Calculated properties

r2SCAN run on isolated Al atom dissolved in a-SiOₓ of composition x = 1.75, in the +2 charge state, mean over the most stable site of each cell (remark: this method missed its lab check; the glass is a bond-switching model) finished: nearest-neighbor distance of Al = 1.89 Å
HSE06 run on V_O in an a-SiO2 stack with W(110) electrodes on both sides and 1.8 excess O/nm², within the amorphous SiO2 layer, d = 9.8 Å from the electrode's outermost plane, interface 2, 2 Si neighbours, 8.8×10¹³ cm^-2 (remark: one site in one model) finished: charge state at the electrode Fermi level = 0.00 e, ΔN_Bader of the electrode due to the defect (positive for electrons gained) = 0.01, shortest distance across the vacancy, Si-Si = 2.35 Å